Calculated properties

| compound | symmetry | method | net magnetic moment μ [μB/atom] |
|---|---|---|---|
| PdNiLiO4 | No. 74 | r2SCAN+U | 0.14 |
| Mg6Y5Sr | No. 71 | DFT (r2SCAN) | 0.01 |
| Ni4Ag3SrO12 | No. 204 | r2SCAN+U | 0.15 |
| Np3CrTl3Se8 | No. 166 | r2SCAN+rVV10 | 0.00 |
| Li4Fe5Sb3O16 | Cm | r2SCAN+U | 0.18 |
| VScN2 | No. 166 | DFT (r2SCAN) | 0.00 |
| PuNaCsCl6 | No. 163 | r2SCAN+rVV10 | 0.44 |
| In2NbTi3 | No. 65 | DFT (r2SCAN) | 0.00 |
| CrCeB4 | No. 55 | DFT (r2SCAN) | 0.00 |
| CoCaLi3N3 | No. 148 | DFT (r2SCAN) | 0.50 |
| CaMn2SnO6 | R3 | r2SCAN+U | 0.80 |
| RhRuMnZr | No. 216 | DFT (r2SCAN) | 1.11 |
| Cr3MgTl2F12 | No. 166 | r2SCAN+U | 0.56 |
| V2TaMgO6 | No. 1 | r2SCAN+U | 0.00 |
| TlPbCrCl6 | P312 | r2SCAN+U+rVV10 | 0.00 |
| InFeCsF6 | No. 5 | r2SCAN+U | 0.44 |